First-principles data

- hydroxylated m-ZrO₂(-111), bridging OH coverage 4.5 nm⁻², reaction Ru(dmbd)(CO)3 → RuC9H10O3* (in which its C bonds to the surface's O; Ru(dmbd)(CO)3 = tricarbonyl(2,3-dimethylbutadiene)ruthenium), 1.33 nm² slab cell, gas phase at 10 Pa: transition-state theory on HSE06-D3(BJ)//r2SCAN+rVV10 (remark: r2SCAN+rVV10 missed its lab check on sticking probabilities; the product can fall back, so it assumes a further step that takes 1 s; with estimated vibrations) log₁₀ of the net reaction rate per surface site (s⁻¹) at 150 °C, side reactions ignored -4.0, log₁₀ of the net reaction rate per surface site (s⁻¹) at 250 °C, side reactions ignored -6.2, log₁₀ of the net reaction rate per surface site (s⁻¹) at 350 °C, side reactions ignored -7.9, log₁₀ of the net reaction rate per surface site (s⁻¹) at 450 °C, side reactions ignored -9.0
- a-Si₃N₄ surface bearing 4.3 NH₂ groups and 4.3 NH groups per nm², reaction [C6H5S]* + Ru(tmm)(CO)3 → [C6H5S]Ru(tmm)(CO)2* + CO (Ru(tmm)(CO)3 = tricarbonyl(trimethylenemethane)ruthenium) at a full inhibitor layer of benzenethiol (bound by PhSH + NH2* → C6H5S* + NH3; 3.4 per nm²), less one molecule per cell,, 1.16 nm² slab cell, gas phase at 10 Pa: transition-state theory on optB88-vdW//r2SCAN+rVV10 (remark: not checked against measurements; its edge-sharing tetrahedra may be unusually reactive; no saddle was found; one patch of a glass that a learned potential made; the products lie above the transition state; the slab has a lower form; with estimated vibrations) log₁₀ of the net reaction rate per surface site (s⁻¹) at 150 °C, side reactions ignored -17.0, log₁₀ of the net reaction rate per surface site (s⁻¹) at 250 °C, side reactions ignored -13.5, log₁₀ of the net reaction rate per surface site (s⁻¹) at 350 °C, side reactions ignored -11.2
- clean Ge(100)-p(2×2) with buckled dimers, reaction Ge2H6 → GeH3* + GeH3*, 1.28 nm² slab cell, gas phase at 10 Pa: transition-state theory on rev-vdW-DF2//r2SCAN+rVV10 (remark: this method missed its lab check on sticking probabilities; a lower path may exist; other bonds change too; the product can fall back, so it assumes a further step that takes 1 s; with estimated vibrations) log₁₀ of the net reaction rate per surface site (s⁻¹) at 150 °C, side reactions ignored -7.4, log₁₀ of the net reaction rate per surface site (s⁻¹) at 250 °C, side reactions ignored -8.1, log₁₀ of the net reaction rate per surface site (s⁻¹) at 350 °C, side reactions ignored -8.6, log₁₀ of the net reaction rate per surface site (s⁻¹) at 450 °C, side reactions ignored -8.9
- Mo(110) (clean surface), reaction [C4H10N]* + MoCl5 → Cl* + [C4H10N]MoCl4* at a full inhibitor layer of butylamine (bound by BuNH2 → C4H10N* + ½ H2; 5.9 per nm²), less one molecule per cell,, 1.54 nm² slab cell, gas phase at 10 Pa: transition-state theory on optB88-vdW//r2SCAN+rVV10 (remark: not checked against measurements; from a constrained structure, not a true saddle; its electronic state is in doubt; the adsorbed precursor is ionized, so this holds only at about one per cell; the top may be a constrained point on the way into the layer; with estimated vibrations) log₁₀ of the net reaction rate per surface site (s⁻¹) at 250 °C, side reactions ignored 4.1, log₁₀ of the net reaction rate per surface site (s⁻¹) at 400 °C, side reactions ignored 4.1, log₁₀ of the net reaction rate per surface site (s⁻¹) at 550 °C, side reactions ignored 4.0
- amorphous SiO₂ surface with an OH density of 4.1 nm⁻², reaction O-H* + Hf(NMe2)4 → O-Hf(NMe2)3* + HNMe2 (Hf(NMe2)4 = tetrakis(dimethylamido)hafnium) at a full inhibitor layer of bis(dimethylamino)dimethylsilane (bound by SiMe2(NMe2)2 + H* → SiC4H12N* + C2H7N; 2.1 per nm²), 1.45 nm² slab cell, gas phase at 10 Pa: transition-state theory on HSE06-D3(BJ)//r2SCAN+rVV10 (remark: not checked against measurements; one patch of a glass that a learned potential made; the slab has a lower form; with estimated vibrations) log₁₀ of the net reaction rate per surface site (s⁻¹) at 150 °C, side reactions ignored -3.4, log₁₀ of the net reaction rate per surface site (s⁻¹) at 250 °C, side reactions ignored -3.5, log₁₀ of the net reaction rate per surface site (s⁻¹) at 350 °C, side reactions ignored -3.6
- amorphous Ta2O5 with 4.7 OH per nm², carrying the product of Mo(CO)6 → Mo(CO)5* + CO, reaction Mo(CO)5* + H2 → Mo(CO)4(H2)* + CO, 1.27 nm² cell, gas at 10 Pa: transition-state theory on ωB97M-V//r2SCAN+rVV10 (remark: not checked against measurements; one patch of a glass that a learned potential made; the adsorbed and transition states count from slightly different forms of the surface; the ligand could probably leave far faster unaided; the reference surface relaxed to a lower form; the saddle may be that of another motion; the slab has a lower form) log₁₀ of the net reaction rate per surface site (s⁻¹) at 150 °C, side reactions ignored -3.2, log₁₀ of the net reaction rate per surface site (s⁻¹) at 250 °C, side reactions ignored -1.5, log₁₀ of the net reaction rate per surface site (s⁻¹) at 350 °C, side reactions ignored -0.3, log₁₀ of the net reaction rate per surface site (s⁻¹) at 450 °C, side reactions ignored 0.6
- amorphous HfO₂ surface with an OH density of 6.7 nm⁻², reaction O-H* + Ru(EtCp)2 → O-Ru(EtCp)* + EtCpH (Ru(EtCp)2 = bis(ethylcyclopentadienyl)ruthenium), 1.19 nm² slab cell, gas phase at 10 Pa: transition-state theory on optB88-vdW//r2SCAN+rVV10 (remark: r2SCAN+rVV10 missed its lab check on sticking probabilities; crowded by its periodic images; one patch of a glass that a learned potential made) log₁₀ of the net reaction rate per surface site (s⁻¹) at 150 °C, side reactions ignored -12.5, log₁₀ of the net reaction rate per surface site (s⁻¹) at 250 °C, side reactions ignored -7.1, log₁₀ of the net reaction rate per surface site (s⁻¹) at 350 °C, side reactions ignored -5.5, log₁₀ of the net reaction rate per surface site (s⁻¹) at 450 °C, side reactions ignored -4.9
- amorphous Si2N2O with 1.7 NH2, 3.4 OH and 3.4 NH per nm², reaction N-H* + PCl3 → N-PCl2* + HCl, 1.18 nm² cell, gas at 10 Pa: transition-state theory on ωB97M-V//r2SCAN+rVV10 (remark: r2SCAN+rVV10 missed its lab check on sticking probabilities; its edge-sharing tetrahedra may be unusually reactive; one patch of a glass that a learned potential made; the adsorbed by-product has given its proton to another atom; the saddle covers only part of the step; the slab has a lower form) log₁₀ of the net reaction rate per surface site (s⁻¹) at 150 °C, side reactions ignored -8.4, log₁₀ of the net reaction rate per surface site (s⁻¹) at 250 °C, side reactions ignored -7.0, log₁₀ of the net reaction rate per surface site (s⁻¹) at 350 °C, side reactions ignored -6.0, log₁₀ of the net reaction rate per surface site (s⁻¹) at 450 °C, side reactions ignored -5.3
- bare Cu(111), reaction Ru(EtCp)2 → C14H17Ru* + H* (by C-H scission; Ru(EtCp)2 = bis(ethylcyclopentadienyl)ruthenium) at a full inhibitor layer of trichloro(propyl)silane (bound by Si(nPr)Cl3 → SiC3H7Cl2* + Cl*; 2.0 per nm²), 1.48 nm² cell, gas at 10 Pa: transition-state theory on rev-vdW-DF2//r2SCAN+rVV10 (remark: not checked against measurements; an unconfirmed saddle; assumes that the H is carried off; the inhibitors move aside, over an unknown barrier; with estimated vibrations) log₁₀ of the net reaction rate per surface site (s⁻¹) at 150 °C, side reactions ignored -7.4, log₁₀ of the net reaction rate per surface site (s⁻¹) at 250 °C, side reactions ignored -6.1, log₁₀ of the net reaction rate per surface site (s⁻¹) at 350 °C, side reactions ignored -5.2
- clean (100)-oriented TiN surface, reaction Ru(chd)(CO)3 → Ru(chd)(CO)2* + CO* (Ru(chd)(CO)3 = tricarbonyl(1,3-cyclohexadiene)ruthenium) at a full inhibitor layer of butanethiol (bound by BuSH → C4H9S* + ½ H2; 5.6 per nm²), 1.78 nm² slab cell, gas phase at 10 Pa: transition-state theory on r2SCAN+rVV10 (remark: not checked against measurements; from a constrained structure, not a true saddle; its electronic state is in doubt; the final products' energy is unknown; the reference layer relaxed to a lower form; with estimated vibrations) log₁₀ of the net reaction rate per surface site (s⁻¹) at 150 °C, side reactions ignored -79.2, log₁₀ of the net reaction rate per surface site (s⁻¹) at 250 °C, side reactions ignored -64.6, log₁₀ of the net reaction rate per surface site (s⁻¹) at 350 °C, side reactions ignored -54.7
- amorphous Al₂O₃ surface with an OH density of 7.2 nm⁻², reaction [C6H5S]* + MoCl5 → Cl* + [C6H5S]MoCl4 at a full inhibitor layer of benzenethiol (bound by PhSH + OH* → C6H5S* + H2O; 2.7 per nm²), less one molecule per cell,, 1.11 nm² slab cell, gas phase at 10 Pa: transition-state theory on HSE06-D3(BJ)//r2SCAN+rVV10 (remark: not checked against measurements; an unconfirmed saddle; one patch of a glass that a learned potential made; the slab has a lower form; with estimated vibrations) log₁₀ of the net reaction rate per surface site (s⁻¹) at 250 °C, side reactions ignored 4.1, log₁₀ of the net reaction rate per surface site (s⁻¹) at 400 °C, side reactions ignored 4.1, log₁₀ of the net reaction rate per surface site (s⁻¹) at 550 °C, side reactions ignored 3.7
- W(110) (clean surface), reaction Ru(EtCp)2 → C14H17Ru* + H* (by C-H scission; Ru(EtCp)2 = bis(ethylcyclopentadienyl)ruthenium) at a full inhibitor layer of butanal (bound by butanal → C4H7O* + ½ H2; 4.0 per nm²), 1.48 nm² slab cell, gas phase at 10 Pa: transition-state theory on optB88-vdW//r2SCAN+rVV10 (remark: not checked against measurements; assumes that the H is carried off; with estimated vibrations) log₁₀ of the net reaction rate per surface site (s⁻¹) at 150 °C, side reactions ignored -16.5, log₁₀ of the net reaction rate per surface site (s⁻¹) at 250 °C, side reactions ignored -13.7, log₁₀ of the net reaction rate per surface site (s⁻¹) at 350 °C, side reactions ignored -11.8